Calculated properties

| compound | space group | method | result |
|---|---|---|---|
| Zn4Au7Ni | #2 | r2SCAN | average net Bader charge per Ni atom 0.18 e; average net Bader charge per Au atom -0.38 e; average net Bader charge per Zn atom 0.63 e |
| Pd16Sr3O32 | #2 | r2SCAN | average net Bader charge per Sr atom 1.70 e; average net Bader charge per Pd atom 1.43 e; average net Bader charge per O atom -0.87 e |